Computed values

compound  symmetry  theory  K$_0$ [GPa]  observed
Sn$_3$Sb$_2$Se$_6$  #162  PET-MAD-S 1.6 (machine-learned potential)  41  -
Fe$_3$Se$_3$S  #166  SevenNet-0 (machine-learned potential)  37  -
GaAs (gallium(III) arsenide)  #194  r²SCAN  80  GaAs (F-43m): bulk modulus = 75.3 GPa (298 K, adiabatic)
BaGa$_4$O$_7$  #31  SevenNet-l3i5 (machine-learned potential)  35  -
ZnY$_2$Cu$_2$  #127  GGA-PBEsol  78  -
B4N2PBi  Cm  PET-OMat-S (machine-learned potential)  61  -
Nb$_2$Ru$_3$Co  #166  MACE-MPA-0 (machine-learned potential)  235  -
YOBr (yttrium oxybromide)  #166  r2SCAN+D3(BJ)  41  -
CaLa2PbO6  R-3  GGA-PBEsol  86  -
Th$_2$NAsO  #1  GGA-PBEsol  137  -
PdAg$_2$S  #63  MACE-MPA-0 (machine-learned potential)  71  -
BeHg$_6$Te$_7$  #146  r²SCAN  42  -
TlZnSbBr$_6$  #149  GGA-PBEsol  18  -
Fe$_2$PtCo$_3$Ir$_2$  #47  MACE-MPA-0 (machine-learned potential)  210  -
Mg2SnCdTe4  C2/m  r²SCAN  49  -
NbO$_2$ (niobium dioxide)  #12  r²SCAN  183  NbO2 (tetragonal, I41/a): bulk modulus = 234.55 GPa (298 K, isothermal, Hill average from single-crystal constants, ultrasonic pulse)